AlGa2Ir3 (P4/mmm) | PET-OMat-S (machine-learned potential) | bulk modulus B: 215 GPa
CGe3PbSi3 (Amm2) | DFT (LDA) | volume: 18.6 A^3/atom